DFT results

- SiGe (Cc), -3% biaxial strain in the (010) plane, other dimensions held: CHGNet 0.3.0 (machine-learned potential) strain-induced change in total energy 20.30 meV per atom, mean in-plane normal stress in the tension-positive convention -5.581 GPa
- InPd (Pm-3m), under biaxial strain of +3% in the (001) plane, other dimensions fixed: DFT (PBE) average DOS within approximately ±0.2 eV of the Fermi level 0.410 states/eV per atom, strain-induced change in total energy 21.34 meV per atom, mean in-plane normal stress in the tension-positive convention 5.869 GPa
- AlAuSeTe (Pmm2): PET-OMat-S+D3(BJ) (machine-learned potential) formation energy per atom -0.22 eV/atom
- alpha-GaLiO2: DFT (PBEsol) formation energy per atom -2.08 eV/atom
- AsBiGaIn (P3m1): PBEsol+D3(BJ) Fermi velocity averaged over the Fermi surface 3.292 10⁵ m/s
- antiperovskite CSc3Sn, keeping the Sc3AlC lattice: DFT-LDA theoretical band gap 0.00 eV
- PtS2SnTe2 (P2/m), biaxially strained by +0.75% in the (001) plane: optB86b-vdW average DOS within approximately ±0.2 eV of the Fermi level 0.226 states/eV per atom
- Co2Ni2SiGe (P3m1): PET-OMat-S (machine-learned potential) elastic modulus C44 47.13 GPa